Simulation summary

We ran HSE on the H interstitial at the SiO2/Si0.75Ge0.25(001) interface (Si0.75Ge0.25 strained to Si) (1.9 Å into the amorphous SiO2 from interface 2, bonded to 1 O at charge +1, bonded to 1 Si at charge -1) (remark: one site in one model) and found that its integrated spin density in charge state +1 is 0.00 Bohr magnetons, its length of the shortest bond formed by the H atom, with O, charge state +1 is 0.972 Å and its intrinsic atomic orbital charge, H atom, q = +1 is 0.44 e.